| compound | symmetry | case | method | remark | result |
|---|---|---|---|---|---|
| AlCl3/Al3Ta(110) (Al termination, N(CH3)2 precoverage 3.6 nm⁻²) | - | 1.4 nm² cell | rev-vdW-DF2 | - | net charge of the adsorbed species by Bader analysis -1.17 e; adsorbate-induced work function change 0.58 eV; highest unscaled harmonic adsorbate frequency ω_max 433 1/cm |
| MgAl2O4 spinel | Fd-3m | P on Mg's site | HSE06 | a charge may not be stable | PL FWHM (300 K, hole capture, initial charge 0) 0.97 eV |
| β-Ga2O3 | - | Ga-site Hg, charge 0, spin 1/2, on the Ga site with 6 O at a mean 2.00 Å, about C1 symmetry, nucleus: Ga with 6 O at 1.94 to 2.04 Å, 3.13 Å from the atom with the most spin | DD-PBE0 on HSE06 geometries | the isotropic part lacks core polarization | ⁶⁹Ga isotropic hyperfine coupling -23.2 MHz; dipolar hyperfine coupling T(⁶⁹Ga) (A∥ = A_iso + 2T) -0.29 MHz |
| bilayer of α-In2Se3-type In2Te3 (fourfold side down) in AbBcA AcCbA stacking | - | sites lettered from the bottom, anions in capitals | HSE06-D3(BJ) on r2SCAN+rVV10 geometries | not checked against measurements; a layer's own planes slip at some shifts, so it may keep its form only by symmetry; sensitive to the layer spacing, which this method didn't relax | energy relative to AbBcA BaAcB stacking 195.73 meV per unit cell |